DFT results

HSE run on Cu2 Ga1 Te4 Zn1 in Ama2 (remark: doubtful: it includes the strain energy of another functional's geometry) finished: enthalpy of formation = -0.36 eV per atom
optB88-vdW run on Ge1 Ta1 Y1 in P4/nmm (remark: doubtful: it includes the strain energy of another functional's geometry) finished: enthalpy of formation = -0.56 eV per atom
vdW-DF-cx run on Ni3 Ti1 in Pmmn finished: enthalpy of formation = -0.46 eV per atom [measured: Ni3 Ti1 (D024, P63/mmc): formation enthalpy -140 kJ/mol]
MS0 run on In1 O2 Sb1 in R-3m finished: enthalpy of formation = -1.27 eV per atom
r²SCAN run on Al1 Cs3 F6 in Fm-3m finished: enthalpy of formation = -3.43 eV per atom
GGA-PBEsol run on Ag2 Cu1 Sn1 Te4 in Ama2 finished: enthalpy of formation = -0.07 eV per atom
r²SCAN run on Ir5 Pt3 in I-4m2 finished: enthalpy of formation = 0.10 eV per atom
LAK run on As1 Ca1 In2 in P4/mmm finished: enthalpy of formation = -0.41 eV per atom
r²SCAN run on CrNi5P in P4/mmm (remark: doubtful: it includes the strain energy of another functional's geometry) finished: enthalpy of formation = -0.21 eV per atom
r²SCAN run on Mo1 S2 Se2 Te2 W2 in P3m1 (remark: doubtful: it includes the strain energy of another functional's geometry) finished: enthalpy of formation = -0.56 eV per atom
r2SCAN+rVV10 run on Mo3VS8 in Cmcm finished: enthalpy of formation = -1.07 eV per atom
GGA-PBEsol run on Cd3 Ir2 Sc3 in P-62m finished: enthalpy of formation = -0.57 eV per atom
PET-OMat-S (machine-learned potential) run on C2 Co1 Ni1 in Pm finished: enthalpy of formation = 0.56 eV per atom
PET-MAD-S 1.6 (machine-learned potential) run on Ag1 Cd1 Cu1 Se2 Sn1 Te2 in P1 finished: enthalpy of formation = -0.35 eV per atom
PBEsol+D3(BJ) run on Mg2 N4 Si1 Sn1 in Aem2 (remark: doubtful: it includes the strain energy of another functional's geometry) finished: enthalpy of formation = -1.00 eV per atom
AM05 run on Al1 Ca1 Ga1 Ni2 in I-4m2 (remark: doubtful: it includes the strain energy of another functional's geometry) finished: enthalpy of formation = -0.33 eV per atom